Computed values

* Hf2CSi (space group R-3m), (0001) plane strained biaxially by -1%: PBE lattice strain perpendicular to the (0001) planes 0.948 %
* Zn2NCl (space group P3m1), +1% biaxial strain in the (0001) plane: PBE+D3(BJ) lattice strain perpendicular to the (0001) planes -0.492 %
* Sc2GaN3 (space group P-3m1), (0001) plane strained biaxially by -1%: PBEsol lattice strain perpendicular to the (0001) planes 0.482 %
* TaNbFe4In2 (space group R-3m), (0001) plane strained biaxially by +2.4%: PBE lattice strain perpendicular to the (0001) planes -1.564 %
* hexagonal Laves phase NbFe2, (0001) plane strained biaxially by -1.5%: PBEsol (remark: doubtful) lattice strain perpendicular to the (0001) planes 1.110 %
* FeIr (space group R-3m), +3% biaxial strain in the (0001) plane: PBEsol lattice strain perpendicular to the (0001) planes -1.484 %
* hexagonal BN, (0001) plane strained biaxially by -4.5%: rev-vdW-DF2 lattice strain perpendicular to the (0001) planes -0.810 %
* EuAgBi (space group P6_3/mmc), (0001) plane strained biaxially by +1%: PBEsol lattice strain perpendicular to the (0001) planes -1.394 %
* Hf4TiCN4 (space group R3m), (0001) plane strained biaxially by -1.5%: PBEsol lattice strain perpendicular to the (0001) planes 1.210 %
* AuCuSn2 (space group P-3m1), (0001) plane strained biaxially by +1%: PBEsol lattice strain perpendicular to the (0001) planes -0.634 %
* Ti3Pd3GeSi2 (space group P-62m), (0001) plane strained biaxially by -2.4%: r2SCAN lattice strain perpendicular to the (0001) planes 2.552 %
* Cu4InGa3O8 (space group P-3m1), (0001) plane strained biaxially by +3%: PBE lattice strain perpendicular to the (0001) planes -1.386 %